crystal & system & method & remark & result \\
\hline
a-Si₃N₄ with 4.3 NH₂/nm² and 4.3 NH/nm² & reaction N-H* + PCl3 → N-PCl2* + HCl, lateral cell area: 1.16 nm² & r²SCAN+rVV10 & this method missed its lab check on barriers; its edge-sharing tetrahedra may be unusually reactive; one patch of a glass that a learned potential made; the slab has a lower form & transition-state energy (relative to the separated reactants) -0.42 eV \\
SnF₄ (001) surface & reaction Sn* + F* + Hhfac(g) → Sn(hfac)* + HF(g) at a top Sn atom (originally bonded to 6 F), lateral cell area of 1.65 nm² & RPBE//r²SCAN+rVV10 & not checked against measurements & reaction energy of the ligand's uptake 1.02 eV \\
gaseous MoH(CO)2 & name: dicarbonylhydridomolybdenum & ωB97M-V//ωB97X-D3(BJ) & - & Mo 4d share of the orbital emptied by vertical ionization 76 %; O 2p share of the orbital emptied by vertical ionization 14 %; C 2p share of the orbital emptied by vertical ionization 8 %; root-mean-square radius of the orbital emptied by vertical ionization 1.6 Å \\
amorphous In-Ga-Zn oxide (In:Ga:Zn = 3:1:2) & In atom (bonded to 4 O; 3.01 Å from the defect) at interstitial H (charge +1; as a hydroxyl; nearest metals Ga at 2.4 Å, In at 2.6 Å, In at 2.6 Å, Zn at 2.7 Å and In at 2.8 Å) & r²SCAN & such values missed their lab check, which had only other elements; a learned potential made the glass & quadrupole coupling C_Q of ¹¹⁵In 221 MHz; field-gradient asymmetry η 0.82 \\
SiFI₂ surface species on a Mo₃Si(110) slab with silicon termination & - & optB88-vdW//rev-vdW-DF2 & the same calculation in rev-vdW-DF2 missed its lab check & formation energy (against HF(g), SiH4(g), HI(g) and H2(g)) -4.69 eV \\
a Si dangling bond (backed by three Si) with added OH near the interface of Al2O3 on Si(001) & 0.9 Å into the Si from interface 1, the upper (001) face of Si against Al2O3 & HSE & one site in one model; the site was built around H, so may be tight; a lower structure may be missing; the passivant also bonds to other atoms; not checked against measurements & passivation reaction energy (negative if exothermic) exchanging atoms with O2 molecules and H2 molecules (Fermi level at mid-gap of Si) -4.13 eV; passivation reaction energy (negative if exothermic) from H2O, releasing 1/2 H2 (Fermi level at mid-gap of Si) -1.51 eV \\
amorphous Al2O3 with 7.2 OH per nm² & reaction MoCl5 → MoCl4* + Cl* at a full inhibitor layer of butanoic acid (bound by nPrCOOH + OH* → C4H7O2* + H2O; 4.5 per nm²), 1.11 nm² cell, gas at 10 Pa & transition-state theory on rev-vdW-DF2//r²SCAN+rVV10 & not checked against measurements; from a constrained structure, not a true saddle; one patch of a glass that a learned potential made; the slab has a lower form; with estimated vibrations & log10 of the rate constant of the reaction from the adsorbed state in s⁻¹ (400 °C) -14.3 \\
surface decomposition of SiH₃Br* to SiH₃* + Br* on the Si termination of tetragonal-phase MoSi₂(112) & - & RPBE//rev-vdW-DF2 & the reactant is unbound in this method, so this means little & activation barrier from the adsorbed reactant 0.39 eV \\
the aqueous cleavage of the Si-O bond of Si(OSiH3)2F-OSiH3 (a cluster model of SiO2) by H3PO4 with H3O⁺ & 3 further explicit waters, etchant at 1 mol/L, its parts already together, associative path & ωB97M-V/C-PCM//B3LYP-D4 & this method missed its lab check; the change with temperature is unreliable & log10 of the Eyring rate per bond in s⁻¹ (80 °C, 1 mol/L of preassociated etchant) 1.1; log10 of the Eyring rate per bond in s⁻¹ (160 °C, 1 mol/L of preassociated etchant) 1.3 \\
clean AlN(10-10) & band of the bend of NH bonded to three Al (2 modes per cell) at the reacting site after the step N2H4(g) → N2H3* + H* (at two bonded surface atoms (bare Al and bare N)), 1.2 nm² cell & r²SCAN+rVV10 & not checked against measurements; the product may have lower forms & infrared intensity (per cell, field normal to the surface) 6.8 km/mol \\
gas-phase CF₃CHFCHF₂ fragmenting into CHF₂CFCF₃ and atomic hydrogen & parent molecule: 1,1,1,2,3,3-hexafluoropropane & CCSD(T)//ωB97X-D3(BJ) & not checked against measurements & bond dissociation energy at 0 K 4.36 eV \\
a-InGaZnO₄ at a low density of 5.53 g/cm³ & Ga atom (bonded to 4 O; 3.09 Å from the defect) at interstitial H (charge -1; as a hydroxyl; nearest metals Ga at 2.3 Å, Ga at 2.4 Å, Ga at 3.0 Å, Ga at 3.0 Å and Ga at 3.1 Å) & r²SCAN & such values missed their lab check; a learned potential made the glass; metals trap two of the electrons, and in HSE06 such forms are almost never as stable as charge +1; includes a lasting rearrangement of the glass & quadrupole coupling C_Q of ⁷¹Ga 16.9 MHz; field-gradient asymmetry η 0.81 \\